{"formula": "the gas-phase dissociative ionization e⁻ + ZnMe(SiMe3) → ZnMe + SiMe3⁺ + 2 e⁻", "xc": "CCSD(T)//ωB97X-D3(BJ)", "remark": "not checked against measurements", "0 K thermochemical limit for the reaction [eV]": 9.27}
{"formula": "the gas-phase dissociative ionization e⁻ + AsMe2(OtBu) → AsMe(OtBu)⁺ + CH3 + 2 e⁻", "xc": "B2GP-PLYP-D3(BJ)//ωB97X-D3(BJ)", "remark": "not checked against measurements", "0 K thermochemical limit for the reaction [eV]": 9.56}
{"formula": "gas-phase dissociative ionization e⁻ + Ti(NMe2)3(O2CH) → Ti(NMe2)2(O2CH) + NMe2⁺ (rearranged) + 2 e⁻", "xc": "r2SCAN-D4//ωB97X-D3(BJ)", "remark": "not checked against measurements", "0 K thermochemical limit for the reaction [eV]": 9.02}
{"formula": "gas-phase dissociative electron attachment e⁻ + TiPh(OMe)3 → Ti(OMe)3 + Ph⁻", "xc": "B2GP-PLYP-D3(BJ)//ωB97X-D3(BJ)", "remark": "not checked against measurements", "0 K thermochemical limit for the reaction [eV]": 1.99}